DFT results

According to PET-OMat-S (machine-learned potential), tetragonal TiAuCu₂ [P4/mmm, tetragonal] has an elastic constant C44 of 73.90 GPa and a Poisson's ratio (Hill average) of 0.380.
At the HSE level, the (001) surface of HfTiO4 [P2/c] (5.0 Å film) shows a calculated band gap of 4.44 eV. Experiment gives HfTiO4 (orthorhombic, Pbcn) an optical gap of 3.42 eV (film, annealed, indirect allowed transition, XPS Hf:Ti 0.38:0.62, optical absorption).
According to HSEsol, the (010) surface of Sc3AlN4 [C2/m] (7.8 Å film) has an ionization potential of 4.01 eV.
At the SCAN level, a neutral vacant O site (site 3 of 3) in orthorhombic Ta₂O₅ [Pbam, orthorhombic] (oxygen-rich, 28 atoms/cell) (remark: doubtful: it includes the strain energy of another functional's geometry) shows a defect formation energy of 6.48 eV.